Computed values

crystal  symmetry  system  functional  remark  result
Mn2FeSi  I4/mmm  -  DFT-LDA  -  density of states within about 0.2 eV of the Fermi energy 0.977 states/eV per atom; spin polarization near the Fermi level 79.58 %; Hill shear modulus 134.2 GPa; polycrystalline Young's modulus (Hill) 345.5 GPa; stiffness matrix element C11 466.9 GPa; stiffness matrix element C12 142.9 GPa
CaLa2Ni4Ga2  C2/m  +1.5% shear strain between [001] and [010]  TASK  -  density of states within about 0.2 eV of the Fermi energy 0.561 states/eV per atom
ordered Cu3Si0.5Ge0.5  Pmm2  -3% uniaxial strain along [100], other dimensions held  LDA (VWN)  -  density of states within about 0.2 eV of the Fermi energy 0.268 states/eV per atom
La4SnSe3  I4/mmm  -2.25% uniaxial strain along [110]  HSE06 hybrid DFT  -  density of states within about 0.2 eV of the Fermi energy 0.330 states/eV per atom
WMoSi3C5  R3m  -4.5% biaxial strain in the (0001) plane, other dimensions held  MN15-L  -  density of states within about 0.2 eV of the Fermi energy 0.381 states/eV per atom
eta-AuSn4  Ccce  -  DFT-LDA  -  density of states within about 0.2 eV of the Fermi energy 0.445 states/eV per atom
RuPt3  P4/nmm  -  HSE06 hybrid DFT  -  density of states within about 0.2 eV of the Fermi energy 0.821 states/eV per atom
PdCo2Pt5Ni2  P2/m  -  LDA (VWN)  -  density of states within about 0.2 eV of the Fermi energy 1.259 states/eV per atom; spin polarization near the Fermi level -40.60 %; largest local magnetic moment (spin contribution) 1.857 Bohr magnetons
Hf3Si5Ge  C2  -  r2SCAN meta-GGA  -  density of states within about 0.2 eV of the Fermi energy 0.331 states/eV per atom; Hill shear modulus 111.9 GPa; polycrystalline Young's modulus (Hill) 265.6 GPa; VRH Poisson's ratio 0.186; longitudinal sound speed in the polycrystalline material 5.849 km s⁻¹; transverse elastic wave velocity in the polycrystal 3.631 km s⁻¹
ordered LaIr2Ge0.5Si1.5  P-4m2  -2.4% biaxial strain in the (001) plane  DFT (PBEsol)  doubtful  density of states within about 0.2 eV of the Fermi energy 0.590 states/eV per atom
Cu3PTe4  P-43m  -  DFT (PBEsol)  -  density of states within about 0.2 eV of the Fermi energy 0.391 states/eV per atom
TiNi2Pd2Cu3  P4mm  on the lattice of MnNi2Pd2Cu3  r²SCAN-L  -  density of states within about 0.2 eV of the Fermi energy 0.305 states/eV per atom
Au3Cu  P63/mmc  -  DFT (PBEsol)  -  density of states within about 0.2 eV of the Fermi energy 0.285 states/eV per atom; energy relative to the Pm-3m phase 6.60 meV per atom
PtPd2Tl  P4/mmm  +1.6% biaxial strain in the (001) plane  MS2  -  density of states within about 0.2 eV of the Fermi energy 0.773 states/eV per atom; average vF 3.507 10⁵ m/s
Ti3Co5  Cmmm  +1% uniaxial strain along [001]  BEEF-vdW  -  density of states within about 0.2 eV of the Fermi energy 0.617 states/eV per atom; spin polarization near the Fermi level -19.23 %; largest local magnetic moment (spin contribution) 0.638 Bohr magnetons
HfScIr2  Fm-3m  -  OFR2  -  density of states within about 0.2 eV of the Fermi energy 0.769 states/eV per atom; average vF 4.944 10⁵ m/s